[ωB97M-V/C-PCM//B3LYP-D4] the aqueous cleavage of the Si-O bond of Si(OH)3-OSi(CH3)3 (a cluster model of a silylated oxide or low-k film) by HF, 3 further explicit waters, etchant at 1 mol/L, associative path (remark: this method missed its lab check): Gibbs energy of the reactant complex relative to the separated reactants (25 °C) = 25.9 kJ/mol, Gibbs energy of the first transition state relative to the separated reactants (Si-F forms and 2 H transfers, 25 °C) = 80.7 kJ/mol, Gibbs energy of the first intermediate relative to the separated reactants (adduct, 25 °C) = 58.2 kJ/mol, Gibbs energy of the second intermediate relative to the separated reactants (adduct, 25 °C) = 36.4 kJ/mol, Gibbs energy of the third transition state relative to the separated reactants (Si-O breaks, 25 °C) = 42.1 kJ/mol, Gibbs energy of the product complex relative to the separated reactants (25 °C) = 14.7 kJ/mol
[r2SCAN ΔSCF on r2SCAN+rVV10 geometries] bare Rh(111), surface Rh atom (bonded to 9 Rh, and to S of the adsorbate; 0.1 Å above the adsorbate-free surface's top heavy atom; one of 2 alike) beside reacted MeSH (split into CH3S (on Rh) and H (on Rh)), coverage 1.01 per nm² (remark: its lab check passed, but had no case like this; other products may be lower): core-level Rh 3d5/2 binding energy (from the Fermi level, calibrated to one measured line) = 307.07 eV, core-level Rh 3d5/2 binding-energy shift (relative to the substrate's own line) = -0.15 eV, initial-state part of the Rh 3d5/2 shift (relative to the substrate's own line) = -0.32 eV, final-state (screening) part of the Rh 3d5/2 shift (relative to the substrate's own line) = 0.17 eV
[r2SCAN+rVV10] (0001) face of wurtzite-structure ZnO after hydroxylation, carrying 5.6 OH bridges per nm², surface O atom (bonded to H and 2 Zn; 0.2 Å above the adsorbate-free surface's top heavy atom) beside intact adsorbed SiMe2(NMe2)2, surface concentration Γ = 0.92 nm⁻² (remark: the slab has an unscreened polarization field; a bond of the surface opens): bond length O-H = 0.96 Å, shortest bond length O-Zn = 1.99 Å, longest bond length O-Zn = 2.11 Å
[vdW-DF2] AlMe2(OPri) on bare Al(111), not dissociated, surface concentration 0.91E14 cm-2 (remark: the same calculation in r2SCAN+rVV10 missed its lab check; counts from the monomer, though the vapour can be largely dimers): adsorption energy (negative if bound) = -1.16 eV
[r²SCAN] amorphous Ga-Zn mixed oxide with a molar Ga-to-Zn ratio of 1:2, Zn atom (bonded to 2 O and 1 H; to 4 O without the defect; 1.32 Å from the defect) at an O vacancy holding one H (charge -1; as H on metal; the missing O was bonded to 1 Ga and 3 Zn; nearest metals Zn at 1.3 Å, Ga at 1.7 Å, Zn at 2.0 Å, Zn at 2.1 Å and Zn at 3.2 Å) (remark: not checked against measurements; a learned potential made the glass; it may ionize in a larger cell; metals trap two of the electrons, and in HSE06 such forms are almost never as stable as charge +1; without the cell's charged background, about 0.2 eV higher per unit of positive charge; with the core hole its sign may differ): initial-state Zn 1s binding-energy shift (relative to its element's mean in the defect-free film) = 0.59 eV, initial-state Zn 1s binding-energy shift (relative to the same atom without the defect) = 0.36 eV
[HSE] oxygen vacancy (V_O) in amorphous indium magnesium oxide with In:Mg = 5:1 (remark: a learned potential made the glass; not checked against measurements): standard deviation over sites of the lowest single-hop barrier (charge +2, the vacancy moves) = 0.30 eV
[r2SCAN ΔSCF on r2SCAN+rVV10 geometries] hydroxylated α-Al2O3(0001) termination with 15.3 μ-OH/nm², N atom (bonded to 2 C and In; accepting an H bond from O; one of 3 alike) of intact adsorbed In(NMe2)3, surface concentration Γ = 0.73 nm⁻² (remark: not checked against measurements): core-level N 1s binding-energy shift (relative to N bonded to 2 C and In in gaseous In(NMe2)3) = -0.93 eV, initial-state part of the N 1s shift (relative to N bonded to 2 C and In in gaseous In(NMe2)3) = -0.26 eV, final-state (screening) part of the N 1s shift (relative to N bonded to 2 C and In in gaseous In(NMe2)3) = -0.67 eV
[LAK on r2SCAN geometries] amorphous In-Ga mixed oxide with a molar In-to-Ga ratio of 1:5, O atom (bonded to 3 Ga; 3.19 Å from the defect) at an O vacancy (charge +2; the missing O was bonded to 1 In and 2 Ga; nearest metals Ga at 2.5 Å, In at 2.7 Å, In at 3.4 Å, Ga at 3.6 Å and Ga at 3.7 Å) (remark: such values missed their lab check; a learned potential made the glass; includes a lasting rearrangement of the glass): quadrupole coupling C_Q of ¹⁷O = 4.97 MHz